First-principles data

Formula & Space group & Theory & Atomic volume [Å³ per atom] \\
\hline
TiCu3O4 & Cm & MACE-MPA-0 (machine-learned potential) & 13.2 \\
Mg2Zn4Se2S3Te & No. 8 & DFT-PBEsol & 22.8 \\
AgSnBi & I4mm & DFT-PBEsol & 24.4 \\
V3MoGe8 & No. 71 & DFT-r2SCAN & 14.6 \\
ordered Hf0.75Ti0.25Te2 & No. 166 & rVV10 & 31.4 \\
ScNbGe & No. 139 & r²SCAN+SOC & 18.9 \\
Pt2BiSbSe2 & No. 6 & DFT-r2SCAN & 23.2 \\
SrPt2In3 & Cmcm & PET-MAD-S 1.6 (machine-learned potential) & 22.6 \\
CaFe2Si2 & No. 139 & DFT-PBEsol & 14.8 \\
Zr2NbCN2 & No. 139 & DFT-r2SCAN & 11.9 \\
Ba2MgBi2 & No. 36 & PET-MAD-S 1.6 (machine-learned potential) & 40.7 \\
BaPtGaPbGe & No. 39 & HSE12s & 24.3 \\
ordered Ga0.8Al0.2As0.2Sb0.8 & No. 8 & PET-OMat-S+D3(BJ) (machine-learned potential) & 27.7 \\
ordered La2Ru2Al0.5Ga0.5 & No. 5 & TM & 21.6 \\
BiAs7Se12 & No. 6 & DFT-HSE06 & 27.3 \\
MoO2Cl2 & No. 9 & rVV10 & 21.0 \\